Simulation summary

| Crystal | Case | Theory | Remark | Result |
|---|---|---|---|---|
| gaseous GeHMe2Cl | name: chlorodimethylgermane | r2SCAN-D4//ωB97X-D3(BJ) | not checked against measurements | vertical ionization energy 10.07 eV; adiabatic ionization energy 9.59 eV |
| gaseous YCl3(CO) | name: carbonyltrichloroyttrium | PBE0-D3(BJ)//ωB97X-D3(BJ) | not checked against measurements | vertical ionization energy 10.73 eV; adiabatic ionization energy 10.19 eV; vertical electron affinity 1.07 eV; adiabatic electron affinity 2.00 eV; anion vertical detachment energy 2.77 eV |
| gaseous MoCl2Br3 | name: tribromodichloromolybdenum | ωB97M-V//ωB97X-D3(BJ) | not checked against measurements; unsure, as CCSD(T) disagrees | vertical ionization energy 9.33 eV |
| gaseous AsOI | name: iodooxoarsenic | r2SCAN-D4//ωB97X-D3(BJ) | not checked against measurements | vertical ionization energy 9.83 eV; adiabatic ionization energy 9.56 eV; adiabatic electron affinity 2.03 eV |
| gaseous TaCl5(NH3) | name: amminepentachlorotantalum | PBE0-D3(BJ)//ωB97X-D3(BJ) | not checked against measurements | vertical ionization energy 10.21 eV; adiabatic ionization energy 9.61 eV; vertical electron affinity 1.92 eV; adiabatic electron affinity 2.18 eV; anion vertical detachment energy 2.47 eV |
| gaseous TiH2 | name: titanium dihydride | CCSD(T)//ωB97X-D3(BJ) | not checked against measurements | vertical ionization energy 7.68 eV; adiabatic ionization energy (the cation is rearranged) 7.11 eV; vertical electron affinity 0.55 eV |
| gaseous GeH3(SMe) | name: (methanethiolato)germane | B2GP-PLYP-D3(BJ)//ωB97X-D3(BJ) | not checked against measurements | vertical ionization energy 8.94 eV; adiabatic ionization energy 8.66 eV |
| gaseous PI3 | name: phosphorus triiodide | PBE0-D3(BJ)//ωB97X-D3(BJ) | - | vertical ionization energy 8.80 eV |
| gaseous Bi(SiH3)3 | name: tris(silyl)bismuth | PBE0-D3(BJ)//ωB97X-D3(BJ) | not checked against measurements | vertical ionization energy 8.67 eV; adiabatic ionization energy 7.82 eV; adiabatic electron affinity 0.49 eV; anion vertical detachment energy 1.49 eV |
| gaseous PH2Ph | name: phenylphosphine | ωB97M-V//ωB97X-D3(BJ) | not checked against measurements | vertical ionization energy 9.22 eV; adiabatic ionization energy 8.33 eV |
| gaseous AlMe(SMe) | name: (methanethiolato)(methyl)aluminium | CCSD(T)//ωB97X-D3(BJ) | not checked against measurements | vertical ionization energy 7.29 eV; adiabatic ionization energy 6.51 eV; vertical electron affinity 1.08 eV; adiabatic electron affinity 1.47 eV; anion vertical detachment energy 1.75 eV |
| gaseous GaCl2(OCH2CF3) | name: dichloro(2,2,2-trifluoroethoxo)gallium | B2GP-PLYP-D3(BJ)//ωB97X-D3(BJ) | not checked against measurements | vertical ionization energy 11.35 eV; adiabatic ionization energy 10.43 eV; adiabatic electron affinity 1.84 eV; anion vertical detachment energy 3.54 eV |
| gaseous Al(C5Me5)Me | name: methyl(pentamethylcyclopentadienyl)aluminium | r2SCAN-D4//ωB97X-D3(BJ) | not checked against measurements | vertical ionization energy 5.61 eV; adiabatic ionization energy 4.68 eV; vertical electron affinity 0.15 eV; adiabatic electron affinity (the anion is rearranged) 0.65 eV; anion vertical detachment energy (the anion is rearranged) 1.64 eV |
| gaseous FeCp(OH) | name: (cyclopentadienyl)(hydroxo)iron | ωB97M-V//ωB97X-D3(BJ) | not checked against measurements; spin-contaminated | vertical ionization energy 8.15 eV |
| gaseous GeH(CF3) | name: hydrido(trifluoromethyl)germanium | CCSD(T)//ωB97X-D3(BJ) | not checked against measurements | vertical ionization energy 10.16 eV; adiabatic ionization energy 9.57 eV; vertical electron affinity 1.62 eV; adiabatic electron affinity 1.73 eV; anion vertical detachment energy 1.82 eV |
| gaseous SnCl3(OMe) | name: trichloro(methoxo)tin | PBE0-D3(BJ)//ωB97X-D3(BJ) | not checked against measurements | vertical ionization energy 10.69 eV; adiabatic ionization energy 9.79 eV; vertical electron affinity 1.00 eV; adiabatic electron affinity 2.29 eV; anion vertical detachment energy 3.43 eV |
| gaseous SiMeEt | name: ethyl(methyl)silicon | r2SCAN-D4//ωB97X-D3(BJ) | not checked against measurements | vertical ionization energy 7.84 eV; adiabatic ionization energy 7.36 eV; vertical electron affinity 0.57 eV; anion vertical detachment energy 0.77 eV |
| gaseous GaCl3(NH3) | name: amminetrichlorogallium | CCSD(T)//ωB97X-D3(BJ) | not checked against measurements | vertical ionization energy 11.18 eV; adiabatic ionization energy 10.37 eV; vertical electron affinity 0.31 eV; adiabatic electron affinity (the anion is in loosely held pieces) 0.80 eV; anion vertical detachment energy (the anion is in loosely held pieces) 3.46 eV |
| gaseous SiHClBr2 | name: dibromochlorosilane | ωB97M-V//ωB97X-D3(BJ) | - | vertical ionization energy 10.93 eV; adiabatic ionization energy 10.38 eV |
| gaseous AlH(NiPr2) | name: (diisopropylamido)hydridoaluminium | r2SCAN-D4//ωB97X-D3(BJ) | not checked against measurements | vertical ionization energy 7.23 eV; adiabatic ionization energy 5.93 eV; vertical electron affinity 0.48 eV; adiabatic electron affinity 0.98 eV; anion vertical detachment energy 1.25 eV |
| gaseous As(iPr)Cl2 | name: dichloro(isopropyl)arsine | r2SCAN-D4//ωB97X-D3(BJ) | this method's mean absolute error is over its lab check's limit | vertical ionization energy 9.18 eV |
| gaseous RuF2(OH) | name: difluoro(hydroxo)ruthenium | B2GP-PLYP-D3(BJ)//ωB97X-D3(BJ) | not checked against measurements; spin-contaminated | vertical ionization energy 10.99 eV |
| gaseous MoCl(CO)4 | name: tetracarbonylchloromolybdenum | PBE0-D3(BJ)//ωB97X-D3(BJ) | not checked against measurements | vertical ionization energy 8.49 eV; vertical electron affinity 3.12 eV; adiabatic electron affinity 3.50 eV; anion vertical detachment energy 3.83 eV |
| gaseous AlMe3(NCMe) | name: (acetonitrile)trimethylaluminium | PBE0-D3(BJ)//ωB97X-D3(BJ) | not checked against measurements | vertical ionization energy 8.36 eV; adiabatic ionization energy 7.50 eV; adiabatic electron affinity 0.54 eV; anion vertical detachment energy 1.98 eV |
| gaseous Al(SH) | name: (sulfanyl)aluminium | r2SCAN-D4//ωB97X-D3(BJ) | not checked against measurements | vertical ionization energy 8.36 eV; adiabatic ionization energy 8.33 eV; vertical electron affinity 0.41 eV |
| gaseous nPrSH | name: 1-propanethiol | r2SCAN-D4//ωB97X-D3(BJ) | this method's mean absolute error is over its lab check's limit | vertical ionization energy 8.99 eV |
| gaseous HfHCl3 | name: trichlorohydridohafnium | CCSD(T)//ωB97X-D3(BJ) | not checked against measurements | vertical ionization energy 11.58 eV; adiabatic ionization energy 10.74 eV; vertical electron affinity 0.48 eV; adiabatic electron affinity 0.96 eV; anion vertical detachment energy 1.85 eV |
| gaseous LaCl3(OH2) | name: aquatrichlorolanthanum | CCSD(T)//ωB97X-D3(BJ) | not checked against measurements | vertical ionization energy 10.98 eV; adiabatic ionization energy 9.85 eV; vertical electron affinity 0.61 eV; adiabatic electron affinity 0.96 eV; anion vertical detachment energy 1.45 eV |
| gaseous SH(NEt2) | name: (diethylamido)hydridosulfur | r2SCAN-D4//ωB97X-D3(BJ) | not checked against measurements | vertical ionization energy 8.65 eV; adiabatic ionization energy 7.32 eV; adiabatic electron affinity (the anion is in loosely held pieces) 0.49 eV; anion vertical detachment energy (the anion is in loosely held pieces) 2.57 eV |
| gaseous As(SiH3) | name: (silyl)arsenic | B2GP-PLYP-D3(BJ)//ωB97X-D3(BJ) | not checked against measurements | vertical ionization energy 9.11 eV; adiabatic ionization energy (the cation is rearranged) 8.27 eV; vertical electron affinity 1.38 eV; adiabatic electron affinity 1.50 eV; anion vertical detachment energy 1.62 eV |
| gaseous SeCl(NH2) | name: amidochloroselenium | r2SCAN-D4//ωB97X-D3(BJ) | not checked against measurements | vertical ionization energy 8.89 eV; adiabatic ionization energy 8.58 eV; adiabatic electron affinity (the anion is in loosely held pieces) 1.81 eV; anion vertical detachment energy (the anion is in loosely held pieces) 3.76 eV |
| gaseous WH3 | name: tungsten trihydride | PBE0-D3(BJ)//ωB97X-D3(BJ) | not checked against measurements | vertical ionization energy 8.68 eV; vertical electron affinity 0.50 eV; adiabatic electron affinity 0.89 eV; anion vertical detachment energy 1.52 eV |